Calculated properties

Q: What does r2SCAN meta-GGA give for TmTl (110) (space group Pm-3m) (terminated by TmTl over TmTl)?
A: The tensile surface stress averaged over directions is 1.8 N/m.

Task: estimate the r2SCAN+rVV10 result for Y5SbTe5 (010) (space group C2/m) (terminated by Y5SbTe5 over Y5SbTe5).
Answer: tensile surface stress averaged over directions 0.9 N/m

Q: What does r2SCAN meta-GGA give for CaZn2N2 (10-11) (space group P-3m1) (terminated by Zn over N)?
A: The tensile surface stress averaged over directions is 2.0 N/m.

Q: What does r2SCAN meta-GGA give for Heusler Ni2MnSb (100) (terminated by half a layer of Ni over MnSb)?
A: The tensile surface stress averaged over directions is -0.8 N/m.

Q: What does r2SCAN meta-GGA give for the (211) surface of Au (space group Im-3m) (ending in half a plane of Au over Au)?
A: The tensile surface stress averaged over directions is 1.7 N/m.

Task: estimate the r2SCAN+rVV10 result for the (11-20) surface of KGaBr4 (space group R3c) (ending in 2 Br over Br).
Answer: tensile surface stress averaged over directions 0.1 N/m

Q: What does r2SCAN meta-GGA give for ScPtGa2 (001) (space group Cmcm) (terminated by Ga over ScPt)?
A: The tensile surface stress averaged over directions is 2.2 N/m.

Q: What does r2SCAN meta-GGA give for low-temperature Co3Sn2 (101) (terminated by Sn over Co2Sn)?
A: The tensile surface stress averaged over directions is 1.0 N/m.

Task: estimate the r2SCAN meta-GGA result for BaAu2GeS4 (011) (space group C222_1) (terminated by AuS over 3 S).
Answer: tensile surface stress averaged over directions 0.9 N/m

Task: estimate the r2SCAN meta-GGA result for MnIr4 (110) (space group I4/m) (terminated by half a layer of Mn over Ir).
Answer: tensile surface stress averaged over directions 2.3 N/m

Q: What does r2SCAN meta-GGA give for Y6Mg5Zn (010) (space group Cmmm) (terminated by 2 Mg over 2 Y)?
A: The tensile surface stress averaged over directions is 0.2 N/m.

Task: estimate the r2SCAN meta-GGA result for AuGaO2 (01-15) (space group R-3m) (terminated by half a layer of Au over O).
Answer: tensile surface stress averaged over directions 1.2 N/m

Q: What does r2SCAN meta-GGA give for MnFeB2 (100) (space group P2_1/m) (terminated by FeB over MnB)?
A: The tensile surface stress averaged over directions is 2.1 N/m.

Task: estimate the r2SCAN+rVV10 result for MgGa2SnAs4 (001) (space group I-42m) (terminated by half a layer of Ga over 2 As).
Answer: tensile surface stress averaged over directions -0.1 N/m

Task: estimate the r2SCAN meta-GGA result for Ba5LaO6 (001) (space group C2/m) (terminated by half a layer of Ba over 3 O).
Answer: tensile surface stress averaged over directions 0.2 N/m

Task: estimate the r2SCAN meta-GGA result for Ca3Si2P4 (10-1) (space group P2_1/c) (terminated by Si over SiP).
Answer: tensile surface stress averaged over directions 0.6 N/m

Task: estimate the r2SCAN+rVV10 result for Sc2TeSe2 (010) (space group Immm) (terminated by Sc2TeSe2 over Sc2TeSe2).
Answer: tensile surface stress averaged over directions 0.8 N/m

Q: What does r2SCAN+rVV10 give for Sn2Se3 (101) (space group Pnma) (terminated by Sn over half a layer of Se and Se)?
A: The tensile surface stress averaged over directions is 0.3 N/m.

Task: estimate the r2SCAN+rVV10 result for Ag2MgSnSe4 (001) (space group I-42m) (terminated by half a layer of Ag over 2 Se).
Answer: tensile surface stress averaged over directions 0.2 N/m

Q: What does r2SCAN meta-GGA give for Bi2InS4 (100) (space group Pbam) (terminated by S over S and Bi)?
A: The tensile surface stress averaged over directions is 0.2 N/m.

Q: What does r2SCAN meta-GGA give for the (112) surface of LaAu3In4 (space group P4/mmm) (ending in Au over 2 In)?
A: The tensile surface stress averaged over directions is 1.3 N/m.

Task: estimate the r2SCAN+rVV10 result for ordered In0.5Ga0.5Br2 (010) (space group P2/c) (terminated by 2 Br over In).
Answer: tensile surface stress averaged over directions -0.1 N/m

Task: estimate the r2SCAN+rVV10 result for CaLaSb4 (111) (space group Cmmm) (terminated by Sb over Sb and CaLa).
Answer: tensile surface stress averaged over directions 0.3 N/m

Task: estimate the r2SCAN meta-GGA result for RuO2 (100) (space group Pa-3) (terminated by O over Ru).
Answer: tensile surface stress averaged over directions -0.4 N/m

Task: estimate the r2SCAN meta-GGA result for NbRhSi (001) (space group Pnma) (terminated by Nb over Si).
Answer: tensile surface stress averaged over directions 2.0 N/m

Q: What does r2SCAN meta-GGA give for Mn3Pt (112) (space group I4/mmm) (terminated by Mn3Pt over Mn3Pt)?
A: The tensile surface stress averaged over directions is 1.2 N/m.

Q: What does r2SCAN meta-GGA give for SrAuAl2 (001) (space group Cmcm) (terminated by Al over SrAu)?
A: The tensile surface stress averaged over directions is 0.2 N/m.

Q: What does r2SCAN+rVV10 give for Ca5Bi3O (101) (space group I4/mcm) (terminated by half a layer of Ca over Bi)?
A: The tensile surface stress averaged over directions is 0.3 N/m.

Task: estimate the r2SCAN meta-GGA result for Mg2Rh3Zn (110) (space group Cmmm) (terminated by half a layer of Rh over Mg, Rh and Zn).
Answer: tensile surface stress averaged over directions 1.5 N/m

Task: estimate the r2SCAN+rVV10 result for RbIn3S5 (101) (space group P2/m) (terminated by half a layer of Rb over Rb and S).
Answer: tensile surface stress averaged over directions 0.1 N/m

Task: estimate the r2SCAN meta-GGA result for Tb5S7 (101) (space group C2/m) (terminated by S over S, S and Tb).
Answer: tensile surface stress averaged over directions 1.1 N/m

Q: What does r2SCAN meta-GGA give for the (100) surface of Co2VSn (space group Fm-3m) (ending in half a plane of Co over VSn)?
A: The tensile surface stress averaged over directions is 1.6 N/m.